HISS predicts that a neutral Zr interstitial in HfZrSnN in P-6m2 (32-atom cell) has a density of states within about 0.4 eV of the Fermi level of 0.337 states/eV per atom. DFT (PBEsol) gives Cu5Pt5Y2 in Pmmm, No. 47 a density of states within about 0.4 eV of the Fermi level of 0.400 states/eV per atom. DFT (PBEsol) gives Ge substituting for C in Ti3SiCN in P-3m1 (1 in 8) a density of states within about 0.4 eV of the Fermi level of 0.378 states/eV per atom. SG4 predicts that a neutral N interstitial in La3N3Ni2P2 in I4/mmm, No. 139 (50-atom cell) has a density of states within about 0.4 eV of the Fermi level of 0.325 states/eV per atom. hybrid DFT (HSE06) predicts that Au2Ca6Cu10Ga9Mg3 in C222, No. 21 (close pair) has a density of states within about 0.4 eV of the Fermi level of 0.374 states/eV per atom. mBEEF predicts that a neutral Ta vacancy (next to 4 Mo and 10 Ta) in Ta3Mo in P4/nmm (32-atom cell) has a density of states within about 0.4 eV of the Fermi level of 1.096 states/eV per atom. DFT (r2SCAN) gives N-site O in LaNNiSi in P4/nmm, No. 129 (1 in 8) a density of states within about 0.4 eV of the Fermi level of 0.438 states/eV per atom. DFT (PBEsol) gives Mo-site Si in CGa2Mo2 in P6_3/mmc, No. 194 (1 in 16) a density of states within about 0.4 eV of the Fermi level of 0.439 states/eV per atom. DFT (PBEsol) gives CuIn4Ir in Fmmm, No. 69 a density of states within about 0.4 eV of the Fermi level of 0.511 states/eV per atom. SG4 gives BiCu2Pd9 in P4/mmm, No. 123 a density of states within about 0.4 eV of the Fermi level of 0.848 states/eV per atom. DFT (PBEsol) predicts that F substituting for O in CaMn7O12 in Im-3 (8.33% F) (remark: not the ground state) has a density of states within about 0.4 eV of the Fermi level of 0.430 states/eV per atom, a spin polarisation near the Fermi level of -18.28 %, a net spin moment of the cell of 27.45 μB and a largest spin moment on one atom of 3.450 μB. optPBE-vdW gives Al-site Cd in Ag6AlMg in P4/mmm, No. 123 (1 in 4) a density of states within about 0.4 eV of the Fermi level of 0.288 states/eV per atom. SOGGA gives Co-site Ni (site 3 of 3) in Al4Co3Pt in P4/mmm, No. 123 (1 in 12) a density of states within about 0.4 eV of the Fermi level of 0.508 states/eV per atom. SOGGA11 predicts that Sn-site Bi in CuPd2Sn in P4/mmm, No. 123 (1 in 8) has a density of states within about 0.4 eV of the Fermi level of 0.447 states/eV per atom. DFT-LDA gives Cu substituting for Ru (site 2 of 3) in Ru5Rh2Al7 in P2/m (1 in 10) a density of states within about 0.4 eV of the Fermi level of 0.529 states/eV per atom. HSEsol gives a neutral Rh antisite on the La site in AlLa2Rh3 in R-3m, No. 166 (24-atom cell) a density of states within about 0.4 eV of the Fermi level of 0.354 states/eV per atom.